{"formula": "an O vacancy near the interface of HfO2/SiO2 on Si(001)", "case": "2.2 Å into the amorphous SiO2 from interface 4, the lower (001) face of Si against SiO2, at a site bonded to 2 Si, Fermi level at the VBM of Si, against O2 molecules", "xc": "HISS", "remark": "one site in one model; a nearby site is lower; a lower state of another sort isn't counted; not checked against measurements", "E^f (q = +2) [eV]": 6.25}
{"formula": "CCHCHCO(ads) on Ir(211)", "xc": "RPBE//rev-vdW-DF2", "remark": "the same calculation in rev-vdW-DF2 missed its lab check", "energy of formation from CH4(g), H2O(g) and H2(g) [eV]": 5.02}
{"formula": "SiBrCl adsorbed on Si-terminated ZrSi2(021) (axes c < a < b)", "xc": "r2SCAN+rVV10//rev-vdW-DF2", "remark": "the same calculation in rev-vdW-DF2 missed its lab check; some starts fell apart, so it may be short-lived", "formation energy ΔEf with respect to gaseous HCl, SiH4, HBr and H2 [eV]": -2.69}
{"formula": "Ru(C2H5)(CO)2(ads) on Ru(10-11)", "xc": "rev-vdW-DF2", "remark": "this method missed its lab check; some starts fell apart, so it may be short-lived", "formation energy (reference phases: Ru(s), CH4(g), H2O(g), H2(g)) [eV]": 2.82}
{"formula": "cyclo[BBB] adsorbed on Mo(321)", "xc": "r2SCAN+rVV10//rev-vdW-DF2", "remark": "the same calculation in rev-vdW-DF2 missed its lab check", "E_f (vs. BH3(g), H2(g)) [eV]": -4.73}
{"formula": "one added water molecule (whole or as two hydroxyls) in amorphous Ga-Zn oxide (Ga:Zn = 5:1)", "case": "at a site beside a void where it rests at charge 0 as two hydroxyls, with O bonded to Ga at 1.91 Å, Zn at 2.08 Å, and O bonded to Ga at 1.95 Å, Zn at 2.08 Å, Ga at 2.09 Å, Fermi level at the conduction band minimum, against water vapour", "xc": "HISS", "remark": "a learned potential made the glass; not checked against measurements, and a related check on crystals missed; without dispersion; one site in one model", "defect formation energy E^f[X^q] for q = 0 [eV]": -0.62}
{"formula": "oxygen vacancy in amorphous indium–gallium oxide (In:Ga atomic ratio 1:1)", "case": "mean over sites, EF = Ec, versus ½O2", "xc": "DD-PBE0", "remark": "a learned potential made the glass; not checked against measurements", "defect formation energy E^f[X^q] for q = +2 [eV]": 3.88}
{"formula": "MoHCp2 adsorbed on Mo/N-terminated β-Mo2N(001)", "xc": "optB88-vdW//rev-vdW-DF2", "remark": "the same calculation in rev-vdW-DF2 missed its lab check", "E_form (ref. Mo(s), CH4(g), H2(g)) [eV]": 8.66}
{"formula": "substitutional fluorine impurity (F_O) in an amorphous oxide of In and Zn in the atomic ratio 5:1", "case": "on a threefold O site with In neighbors at 2.10, 2.11 and 2.15 Å in the pristine host, Fermi energy at the conduction band edge, with respect to ½F2 and ½O2", "xc": "HISS", "remark": "a learned potential made the glass; not checked against measurements; one site in one model; may include the glass's own relaxation", "defect formation energy E^f[X^q] for q = +1 [eV]": -1.29}
{"formula": "interstitial oxygen in amorphous In2O3", "case": "at a site where it rests at charge 0 as a peroxide ion, with O bonded to In at 2.13 Å, and O bonded to In at 2.11 Å, In at 2.17 Å, Fermi level at the conduction band minimum, against ½O2", "xc": "HISS", "remark": "a learned potential made the glass; not checked against measurements, and a related check on crystals missed; one site in one model", "defect formation energy E^f[X^q] for q = 0 [eV]": 0.73}
{"formula": "Cl on O's site in amorphous InGaZnO4 (cooled at 3 K/ps)", "case": "at an O site originally bonded to Ga at 1.87 Å, Zn at 2.06 Å, In at 2.12 Å, Fermi level at the conduction band minimum, against ½Cl2 and ½O2", "xc": "HSE06 (relaxed in HSE06)", "remark": "a learned potential made the glass; not checked against measurements; one site in one model", "defect formation energy E^f[X^q] for q = +1 [eV]": 1.10, "defect formation energy E^f[X^q] for q = -1 [eV]": 2.55}
{"formula": "Co(CH2CHCH2)(CO)2/CoAl(110) with mixed Al/Co termination", "xc": "r2SCAN+rVV10//rev-vdW-DF2", "remark": "the same calculation in rev-vdW-DF2 missed its lab check; the energy of spin polarization is rev-vdW-DF2's; the slab's lower magnetic state isn't used", "formation energy (reference phases: Co(s), CH4(g), H2O(g), H2(g)) [eV]": 5.08}
{"formula": "Ti(HI)(NH)I3/TiN(100) with mixed N/Ti termination", "xc": "r2SCAN+rVV10//rev-vdW-DF2", "remark": "the same calculation in rev-vdW-DF2 missed its lab check", "formation energy (reference phases: Ti(s), HI(g), NH3(g), H2(g)) [eV]": -8.41}
{"formula": "CF3C(O)2CHC(O)CFO(ads) on Cu(111)", "xc": "optB88-vdW//rev-vdW-DF2", "remark": "the same calculation in rev-vdW-DF2 missed its lab check", "formation energy ΔEf with respect to gaseous H2O, CH4, HF and H2 [eV]": 9.37}
{"formula": "c-CCCH2CH2CCHCH2CH/Rh(211)", "xc": "RPBE//rev-vdW-DF2", "remark": "the same calculation in rev-vdW-DF2 missed its lab check", "E_f (vs. CH4(g), H2(g)) [eV]": 10.29}
{"formula": "interstitial O in amorphous In-Zn oxide (In:Zn = 2:1)", "case": "at a site where it rests at charge 0 as a peroxide ion, with O bonded to In at 2.07 Å, In at 2.37 Å, and O bonded to Zn at 2.02 Å, In at 2.26 Å, In at 2.28 Å, Fermi level at the conduction band minimum, against ½O2", "xc": "HSE06 (relaxed in HSE06)", "remark": "a learned potential made the glass; not checked against measurements, and a related check on crystals missed; one site in one model; includes a lasting rearrangement of the glass", "defect formation energy E^f[X^q] for q = -1 [eV]": 0.40, "defect formation energy E^f[X^q] for q = -2 [eV]": -0.66}